DFT results

Calculations on the (21̄1̄1) Zn₂Ti₃O₈ surface (P3, no. 143) with DFT-r2SCAN yield a surface energy of 0.94 J/m2.

With DFT-HSE06, we obtain for Ba₂CePtO₆ (Fm3̄m, no. 225) an energy of formation of -2.43 eV/atom.

With DFT-r2SCAN, we obtain for the (001) K₁₂Ga₅Ge₇H₄₁ surface (Pm, no. 6) a surface energy of 0.13 J/m2.

With r²SCAN+rVV10, we obtain for Hg2GeBi4 (R3m) a volume of 31.6 Å³/atom.

Calculations on NbMnB2 (Pnma) with PBEsol+DMFT at 600 K with a fixed double counting yield a magnetic ions' share of the states at the poorer edge of the gap by DMFT, taken as 0 if there is no gap or a wide band sets it of 0.00 %.

With DFT-r2SCAN, we obtain for Fe₂Pd₃CuAl₆ (P4/mmm, no. 123) an energy of formation of -0.56 eV/atom.

With r²SCAN+U+rVV10, we obtain for NiFe₅In₆O₁₈ (P6̄2m, no. 189) a shear modulus of 56 GPa and a Young's modulus of 152 GPa.

Calculations on Cr₂NbO₆ (P4₂/mnm, no. 136) with r²SCAN+U yield a largest atomic moment of 2.15 μB, a magnetisation of 0.62 T, a size of the spin polarisation at Fermi level of 100 % and a lead of parallel spins over the best other order of 37 meV per magnetic atom.

With DFT-r2SCAN, we obtain for Hf2IrCu (Fm-3m) a density of 14.84 g/cm³, an energy above competing phases of 61 meV/atom, a cohesive energy of 6.54 eV/atom and a states at Fermi level of 0.65 per eV per atom.

Calculations on Fe3Ge (Pm-3m) with r²SCAN+rVV10 yield a net moment of 1.94 μB/atom. In experiments on Fe3Ge (Pm-3m), the saturation moment per atom is 1.65 μB (cubic L1_2 (ε1), 0 K).

With r²SCAN+rVV10, we obtain for Mn2PdBi2 (I4/mmm) an energy of formation of -0.14 eV/atom.

With DFT-r2SCAN, we obtain for VRu2B (P21/m) a density of 9.57 g/cm³, an energy above competing phases of 79 meV/atom, a cohesive energy of 6.24 eV/atom and a states at Fermi level of 0.58 per eV per atom.